| Formula | Symmetry | Case | Theory | Remark | Result |
|---|---|---|---|---|---|
| monoclinic zirconia | P21/c, monoclinic | defect pair of H in an interstitial position and La incorporated on the Zr sublattice, charge -1, spin 1/2, about C1 symmetry, nucleus: O with 4 Zr at 2.14 to 2.26 Å, 2.19 Å from the atom with the most spin | r2SCAN on HSE06 geometries | this charge is never the stable one | ¹⁷O CQ -0.66 MHz; spin-up minus spin-down electron count in the atom's Voronoi cell 0.073 electrons |
| A-lanthanum oxide | - | defect pair of H in an interstitial position and Y incorporated on the La sublattice, charge 0, spin 1/2, about Cs symmetry, nucleus: O with 4 La at 2.36 to 2.44 Å and 1 H at 2.45 Å, 2.45 Å from the atom with the most spin, mean of 2 alike | r2SCAN on HSE06 geometries | this charge is never the stable one | ¹⁷O CQ -0.45 MHz; spin-up minus spin-down electron count in the atom's Voronoi cell 0.061 electrons |
| cubic magnesium oxide (MgO) | Fm-3m, cubic | Rh incorporated on the Mg sublattice, charge +2, spin 1/2, about D4h symmetry, nucleus: O with 6 Mg at 2.05 to 2.13 Å, 4.68 Å from the atom with the most spin, mean of 8 alike | r2SCAN on HSE06 geometries | - | ¹⁷O CQ -0.32 MHz; spin-up minus spin-down electron count in the atom's Voronoi cell 0.003 electrons |
| monoclinic hafnium oxide | - | defect pair of Li in an interstitial position and Al incorporated on the Hf sublattice, charge +1, spin 1/2, about C1 symmetry, nucleus: O with 3 Hf at 2.05 to 2.12 Å, 4.93 Å from the atom with the most spin | r2SCAN on HSE06 geometries | the sign means little, as η is near 1 | ¹⁷O CQ -0.52 MHz |